First-principles data

## orthorhombic Fr1 H3 Si1 (Pnma, No. 62)
DFT (r2SCAN) results
average QTAIM atomic volume of Fr: 45.3 Å³
average QTAIM atomic volume of Si: 23.6 Å³
average QTAIM atomic volume of H: 13.6 Å³

## monoclinic Au8 In2 Si1 (Cm, No. 8)
DFT (r2SCAN) results
average QTAIM atomic volume of Au: 20.6 Å³
average QTAIM atomic volume of In: 16.9 Å³
average QTAIM atomic volume of Si: 11.1 Å³

## trigonal C1 Fe1 Ga1 V1 (P$\bar{3}$m1, No. 164)
DFT (r2SCAN) results
average QTAIM atomic volume of V: 9.3 Å³
average QTAIM atomic volume of Fe: 9.8 Å³
average QTAIM atomic volume of Ga: 16.2 Å³
average QTAIM atomic volume of C: 9.6 Å³

## tetragonal Mg4 Sc1 (I4/mmm, No. 139)
DFT (r2SCAN) results
average QTAIM atomic volume of Sc: 19.5 Å³
average QTAIM atomic volume of Mg: 23.7 Å³

## trigonal Ce1 Cs3 F9 Rb2 (P$\bar{3}$m1, No. 164)
DFT (r2SCAN) results
average QTAIM atomic volume of Cs: 40.3 Å³
average QTAIM atomic volume of Rb: 24.8 Å³
average QTAIM atomic volume of Ce: 15.8 Å³
average QTAIM atomic volume of F: 19.2 Å³

## orthorhombic Ag6 Au1 Mg5 (Immm, No. 71)
DFT (r2SCAN) results
average QTAIM atomic volume of Mg: 6.2 Å³
average QTAIM atomic volume of Ag: 26.3 Å³
average QTAIM atomic volume of Au: 23.9 Å³

## Sc3Zr2In3 (Immm)
DFT (r2SCAN) results
average QTAIM atomic volume of Sc: 13.8 Å³
average QTAIM atomic volume of Zr: 22.3 Å³
average QTAIM atomic volume of In: 31.5 Å³

## monoclinic Co1 Ni3 Pd1 (P2$_{1}$/m, No. 11)
DFT (r2SCAN) results
average QTAIM atomic volume of Co: 10.7 Å³
average QTAIM atomic volume of Ni: 10.9 Å³
average QTAIM atomic volume of Pd: 14.8 Å³

## Ca2AgSn2 (P4/mbm)
DFT (r2SCAN) results
average QTAIM atomic volume of Ca: 15.7 Å³
average QTAIM atomic volume of Ag: 30.2 Å³
average QTAIM atomic volume of Sn: 37.3 Å³

## NH4Y(C2O4)(SO4)·H2O (P21/c)
r2SCAN+rVV10 results
average QTAIM atomic volume of N: 14.0 Å³
average QTAIM atomic volume of H: 2.3 Å³
average QTAIM atomic volume of Y: 12.0 Å³
average QTAIM atomic volume of C: 4.2 Å³
average QTAIM atomic volume of S: 3.4 Å³
average QTAIM atomic volume of O: 15.0 Å³

## triclinic C$_{11}$H$_{14}$ClN$_{3}$O$_{2}$S (P$\bar{1}$, No. 2)
r2SCAN+rVV10 results
average QTAIM atomic volume of C: 8.7 Å³
average QTAIM atomic volume of H: 5.4 Å³
average QTAIM atomic volume of O: 18.1 Å³
average QTAIM atomic volume of N: 14.0 Å³
average QTAIM atomic volume of S: 23.6 Å³
average QTAIM atomic volume of Cl: 31.3 Å³

## rhombohedral Au1 Bi1 O2 (R$\bar{3}$m, No. 166)
DFT (r2SCAN) results
average QTAIM atomic volume of Bi: 18.6 Å³
average QTAIM atomic volume of Au: 28.0 Å³
average QTAIM atomic volume of O: 13.5 Å³

## monoclinic H3 La1 Pd2 (Cc, No. 9)
DFT (r2SCAN) results
average QTAIM atomic volume of La: 21.7 Å³
average QTAIM atomic volume of Pd: 19.5 Å³
average QTAIM atomic volume of H: 6.2 Å³

## Sr2Pt12Ge7 (P-6)
DFT (r2SCAN) results
average QTAIM atomic volume of Sr: 16.4 Å³
average QTAIM atomic volume of Pt: 19.7 Å³
average QTAIM atomic volume of Ge: 13.1 Å³

## monoclinic Pd5 Se12 Te1 (C2/m, No. 12)
r2SCAN+rVV10 results
average QTAIM atomic volume of Pd: 15.6 Å³
average QTAIM atomic volume of Te: 21.0 Å³
average QTAIM atomic volume of Se: 24.3 Å³

## trigonal Ca1 Cl9 Rb3 Sr2 (P$\bar{3}$m1, No. 164)
r2SCAN+rVV10 results
average QTAIM atomic volume of Rb: 34.0 Å³
average QTAIM atomic volume of Sr: 17.5 Å³
average QTAIM atomic volume of Ca: 12.5 Å³
average QTAIM atomic volume of Cl: 38.5 Å³